Simulation summary

Q: What does revPBE+D3(BJ) give for rhombohedral zinc germanium nitride (ZnGeN2) (space group R3m) (under 10 GPa)?
A: The calculated band gap is 0.0 eV.
When ZnGeN2 (Pna21) at ambient pressure is measured, the band gap is 3.3 eV (approximate value).

Q: What does PBE give for cubic GaReMg4 (space group F-43m)?
A: The formation energy is 0.6 eV per atom.

Task: estimate the PBEsol result for monoclinic PdNiGeSi (space group Pm) (+2% isotropic strain within the (100) plane).
Answer: volume 14 Å³ per atom

Task: estimate the PET-OMAD-S (machine-learned potential) result for trigonal Al3In3N5P (space group P3m1) (+2.4% isotropic strain within the (0001) plane).
Answer: energy relative to the unstrained cell 8.411 meV/atom and mean in-plane stress, positive in tension 4.162 GPa

Task: estimate the r²SCAN result for monoclinic GaSc2Y2N5 (space group C2/m).
Answer: calculated smallest direct gap 1.640 eV

Task: estimate the GW (G0W0 from PBE) result for tetragonal HfZr3O8 (space group P-4m2) (biaxially strained by +2.25% in the (001) plane, cell otherwise fixed).
Answer: calculated smallest direct gap 5.358 eV

Q: What does PBEsol give for orthorhombic Ni3Cs2P2I2 (space group Fmm2) (-1% isotropic strain within the (100) plane)?
A: The energy relative to the unstrained cell is 0.633 meV/atom and the mean in-plane stress, positive in tension is -0.324 GPa.

Q: What does r²SCAN give for monoclinic TaPb2BiO6 (space group C2/m)?
A: The hole mass (harmonic mean over directions) is 0.478 m_e.

Q: What does PBE+D3(BJ) give for rhombohedral GaInTe2 (space group R3m)?
A: The bulk modulus is 25 GPa.

Task: estimate the PBE+D2 result for hcp tin (space group P6_3/mmc) (remark: doubtful).
Answer: mean Fermi velocity 11.51 10⁵ m/s

Task: estimate the PET-MAD-S 1.6 (machine-learned potential) result for a two-dimensional crystal of Mo2SSe3 (+1.6% equibiaxial in-plane strain).
Answer: energy relative to the unstrained cell 6.249 meV/atom and mean in-plane stress, positive in tension 1.917 N/m

Task: estimate the RPBE result for TaAl2 (space group P6222).
Answer: volume 17 Å³ per atom